Calculated properties

1. BaSrAu4 (1 0 0) in Immm, 4.7 Å thin film: r2SCAN+SOC (remark: doubtful) work function 3.65 eV
2. PbTiO3 (PTO) in C2/m, (0 1 0) surface plane, 7.6 Å thin film: r2SCAN+rVV10 ionization energy 5.27 eV; vs experiment: PbTiO3 (P4mm): ionisation energy = 6.9 eV (valence band maximum relative to vacuum)
3. Ba2Se3 (1 1 0) in I41md, 12.8 Å thin film: rev-vdW-DF2 electron affinity 3.63 eV
4. Cr (chromium metal) in Im-3m, (3 1 1) surface plane, 5.5 Å thin film: HSE (remark: doubtful: it includes the strain energy of another functional's geometry) surface energy 4.10 J/m²; vs experiment: Cr (bcc, Im-3m): mean surface energy = 2.2 J/m²